- PtPd₂NiGe₄ in No. 6, -4.5% biaxial strain in the (001) plane: PBE DOS near EF (about ±0.2 eV) 0.377 states/eV per atom, strain energy Es 40.07 meV atom⁻¹, average of the two in-plane principal stresses (tension taken as positive) -8.969 GPa
- NbRh₂ in No. 181, at 4.5 GPa: optB88-vdW DOS near EF (about ±0.2 eV) 0.905 states/eV per atom
- LaCu₂ in No. 191: PBE DOS near EF (about ±0.2 eV) 0.618 states/eV per atom
- CdHg₄SeTe₄ in No. 166: PBEsol (remark: doubtful) DOS near EF (about ±0.2 eV) 0.505 states/eV per atom
- dhcp Al in P63/mmc, started as P63/mmc: r²SCAN DOS near EF (about ±0.2 eV) 0.363 states/eV per atom, G_VRH 39.30 GPa, E_VRH 103.2 GPa, ΔE vs. FCC 19.68 meV atom⁻¹; vs lab value: Al (Fm-3m): shear modulus 26 GPa (typical value), Young's modulus 70 GPa (thin rod)
- cubic zirconium nitride, -3% biaxial strain in the (001) plane: PBEsol DOS near EF (about ±0.2 eV) 0.320 states/eV per atom, mean magnitude of the group velocity on the Fermi surface 10.26 10⁵ m/s
- ordered Ta₀.₅Nb₀.₅C in No. 156, on the lattice of TaNbN2: optB88-vdW DOS near EF (about ±0.2 eV) 0.640 states/eV per atom, mean magnitude of the group velocity on the Fermi surface 4.013 10⁵ m/s
- L10 PtZn: PBE+SOC DOS near EF (about ±0.2 eV) 0.231 states/eV per atom, mean magnitude of the group velocity on the Fermi surface 10.59 10⁵ m/s
- MgPdF4 in Cmmm, -1% biaxial strain in the (010) plane: PBE DOS near EF (about ±0.2 eV) 0.893 states/eV per atom, strain energy Es 1.832 meV atom⁻¹, average of the two in-plane principal stresses (tension taken as positive) -1.956 GPa
- Ti₃MoN₂ in No. 44, +3% uniaxial strain along [001], other dimensions held: revTPSS DOS near EF (about ±0.2 eV) 0.703 states/eV per atom
- TiCoNiSi3 in R3m: PBE DOS near EF (about ±0.2 eV) 0.470 states/eV per atom
- LuPdGa2 in Cmmm: WC DOS near EF (about ±0.2 eV) 0.511 states/eV per atom